First-principles data

With r²SCAN+rVV10, we obtain for the (116) surface plane of chalcopyrite MgSiP2 (I-42d) a surface energy γ of 1.2 J/m².

With r2SCAN meta-GGA, we obtain for the (40-3) surface of Ga4SiO8 (C2/m) a surface energy γ of 1.2 J/m².